the gas-phase oxidative addition MoCp2 + GeH4 → MoH(GeH3)Cp2
functional: PBE0-D3(BJ)//ωB97X-D3(BJ)
remark: the same calculation in ωB97M-V missed its lab check on activation energies
enthalpy barrier at 298 K with respect to the free reactants on the triplet potential energy surface: 33.5 kJ mol⁻¹

gas-phase protolysis Mo(CH2CHCH2)Cp(CO)2 + HN(CH3)2 → Mo(N(CH3)2)Cp(CO)2 + CH3CHCH2
functional: PBE0-D3(BJ)//ωB97X-D3(BJ)
remark: the same calculation in ωB97M-V missed its lab check on activation energies
activation enthalpy ΔH‡ at 298 K for the singlet pathway from isolated reactants: 95.8 kJ mol⁻¹

gas-phase reaction HfCpCl3 + Si(OCH3)(OSiH3)3 → Hf(CH3O)Cl3 + Si(OSiH3)3(cyclo[CHCHCHCHCH]), second reactant: a molecular model of a methoxy group; surface modeled: silica
functional: PBE0-D3(BJ)//ωB97X-D3(BJ)
remark: not checked against measurements; another of the model's groups binds in the highest saddle, which may lie too low
activation enthalpy ΔH‡ at 298 K for the singlet pathway from isolated reactants: 116.2 kJ mol⁻¹

gas-phase oxidative-addition pathway from Mo(CH₂CHCHCH₂)₂ + CH₄ to MoH(CH₂CHCHCH₂)₂(CH₃)
functional: PBE0-D3(BJ)//ωB97X-D3(BJ)
remark: the same calculation in ωB97M-V missed its lab check on activation energies
enthalpy barrier at 298 K with respect to the free reactants on the triplet potential energy surface: 100.3 kJ mol⁻¹

gas-phase conversion of NiCl₂ to Ni(SiCl₃)Cl via silylation by SiHCl₃ with release of HCl
functional: PBE0-D3(BJ)//ωB97X-D3(BJ)
remark: not checked against measurements; the saddle lies below the separated products
enthalpy barrier at 298 K with respect to the free reactants on the triplet potential energy surface: 90.3 kJ mol⁻¹

the gas-phase protolysis Ru(acac)3 + HI → Ru(acac)2I + Hacac, Hacac: acetylacetone (enol), acac: acetylacetonate
functional: PBE0-D3(BJ)//ωB97X-D3(BJ)
remark: the same calculation in ωB97M-V missed its lab check on activation energies
doublet TS enthalpy relative to isolated reactants (T = 298 K): 52.6 kJ mol⁻¹

YCl₃ + SiH₂I₂ → YCl₂I + SiH₂ClI (gas-phase ligand exchange)
functional: PW6B95-D3(BJ)//ωB97X-D3(BJ)
remark: not checked against measurements
activation enthalpy ΔH‡ at 298 K for the singlet pathway from isolated reactants: 1.2 kJ mol⁻¹

the gas-phase silylation Al(CH3)3 + Si2Cl6 → Al(SiCl3)(CH3)2 + SiCl3CH3
functional: PBE0-D3(BJ)//ωB97X-D3(BJ)
remark: not checked against measurements
activation enthalpy ΔH‡ at 298 K for the singlet pathway from isolated reactants: 75.9 kJ mol⁻¹

SiH₂(CH₃)₂ + BH₃ → SiH₃CH₃ + BH₂CH₃ (gas-phase ligand exchange)
functional: CCSD(T)//ωB97X-D3(BJ)
remark: not checked against measurements
activation enthalpy ΔH‡ at 298 K for the singlet pathway from isolated reactants: 58.1 kJ mol⁻¹

gas-phase reaction HfH₂(CH₃O)₂ + H₂ → HfH₃(CH₃O) + CH₃OH
functional: ωB97M-V//ωB97X-D3(BJ)
remark: this method missed its lab check on activation energies; the saddle lies below the separated products
activation enthalpy ΔH‡ at 298 K for the singlet pathway from isolated reactants: 139.1 kJ mol⁻¹

gas-phase ligand exchange MoOCl4 + Al(N(CH3)2)3 → MoO(N(CH3)2)Cl3 + Al(N(CH3)2)2Cl
functional: ωB97M-V//ωB97X-D3(BJ) (ωB97X-V for some structures)
remark: not checked against measurements
activation enthalpy ΔH‡ at 298 K for the singlet pathway from isolated reactants: -89.4 kJ mol⁻¹

abstraction reaction RuF₅ + CH₃ → RuF₄ + CH₃F in the gas phase
functional: PW6B95-D3(BJ)//ωB97X-D3(BJ)
remark: the same calculation in ωB97M-V missed its lab check on activation energies
activation enthalpy at 298 K (from separated reactants, quintet path): -31.3 kJ/mol

gas-phase silylation Sc(Me-amd)Cp2 + SiH4 → Sc(SiH3)Cp2 + HMe-amd, HMe-amd: N,N'-dimethylacetamidine, Me-amd: N,N'-dimethylacetamidinate
functional: ωB97M-V//ωB97X-D3(BJ)
remark: not checked against measurements; the saddle lies below the separated products
activation enthalpy ΔH‡ at 298 K for the singlet pathway from isolated reactants: 124.5 kJ mol⁻¹

gas-phase reaction MoO₂Br₂ + CH₃CH₂OH → MoO₂(CH₃CH₂O)Br + HBr
functional: CCSD(T)//ωB97X-D3(BJ)
remark: the same calculation in ωB97M-V missed its lab check on activation energies; its basis overbinds saddles with such heavy atoms, so the barrier is probably too low
activation enthalpy ΔH‡ at 298 K for the singlet pathway from isolated reactants: 24.5 kJ mol⁻¹

gas-phase oxidative-addition pathway from IrCl(CO)₂ + CH₃CH₂I to Ir(C₂H₅)ClI(CO)₂
functional: PW6B95-D3(BJ)//ωB97X-D3(BJ)
remark: the same calculation in ωB97M-V missed its lab check on activation energies; backside and radical paths weren't searched
activation enthalpy ΔH‡ at 298 K for the singlet pathway from isolated reactants: 0.8 kJ mol⁻¹

protonolysis channel of the gas-phase TiF₄ + CH₃C(O)OH reaction leading to Ti(CH₃C(O)O)F₃ + HF
functional: r2SCAN-D4//ωB97X-D3(BJ)
remark: the same calculation in ωB97M-V missed its lab check on activation energies; the saddle lies below the separated products
activation enthalpy ΔH‡ at 298 K for the singlet pathway from isolated reactants: 8.6 kJ mol⁻¹

gas-phase reaction of the precursor Ir(hfac)(CO)₂ with the co-reactant CH₄, giving IrH(hfac)(CH₃)(CO)₂ by oxidative addition, hfac: hexafluoroacetylacetonate
functional: ωB97M-V//ωB97X-D3(BJ)
remark: this method missed its lab check on activation energies
activation enthalpy ΔH‡ at 298 K for the singlet pathway from isolated reactants: 145.3 kJ mol⁻¹

gas-phase conversion of WOCl₄ to WO(SiCl₃)Cl₃ via silylation by Si₂Cl₆ with release of SiCl₄
functional: PBE0-D3(BJ)//ωB97X-D3(BJ)
remark: not checked against measurements
activation enthalpy ΔH‡ at 298 K for the singlet pathway from isolated reactants: 188.6 kJ mol⁻¹

gas-phase reaction WF₄I₂ + HI → WF₃I₃ + HF
functional: PW6B95-D3(BJ)//ωB97X-D3(BJ)
remark: the same calculation in ωB97M-V missed its lab check on activation energies
activation enthalpy ΔH‡ at 298 K for the singlet pathway from isolated reactants: 110.4 kJ mol⁻¹

gas-phase protolysis Nb((CH3)3CN)(N(CH3)2)3 + CH3OH → Nb((CH3)3CN)(N(CH3)2)2(CH3O) + HN(CH3)2
functional: r2SCAN-D4//ωB97X-D3(BJ)
remark: the same calculation in ωB97M-V missed its lab check on activation energies
activation enthalpy ΔH‡ at 298 K for the singlet pathway from isolated reactants: -33.7 kJ mol⁻¹

gas-phase protolysis Ti(N(CH3)2)3Cp + CH3OH → Ti(N(CH3)2)2(CH3O)Cp + HN(CH3)2
functional: ωB97M-V//ωB97X-D3(BJ)
remark: this method missed its lab check on activation energies
activation enthalpy ΔH‡ at 298 K for the singlet pathway from isolated reactants: 14.7 kJ mol⁻¹

gas-phase reaction MoH2Cp2 + Si(OCH3)(OSiH3)3 → MoH(CH3O)Cp2 + SiH(OSiH3)3, second reactant: a molecular model of a methoxy group; surface modeled: silica
functional: PBE0-D3(BJ)//ωB97X-D3(BJ)
remark: not checked against measurements
activation enthalpy ΔH‡ at 298 K for the singlet pathway from isolated reactants: 171.2 kJ mol⁻¹

gas-phase ligand exchange Ni(CH2CHCH2)Cp + In(CH3)3 → Ni(CH3)Cp + In(CH2CHCH2)(CH3)2
functional: PW6B95-D3(BJ)//ωB97X-D3(BJ)
remark: not checked against measurements; the saddle lies below the separated products; part of the path wasn't followed, so the barrier may be higher
activation enthalpy ΔH‡ at 298 K for the singlet pathway from isolated reactants: 64.9 kJ mol⁻¹

gas-phase oxidative-addition pathway from RhCl(CO)₂ + H₂S to RhH(SH)Cl(CO)₂
functional: ωB97M-V//ωB97X-D3(BJ)
remark: this method missed its lab check on activation energies
activation enthalpy ΔH‡ at 298 K for the singlet pathway from isolated reactants: -28.7 kJ mol⁻¹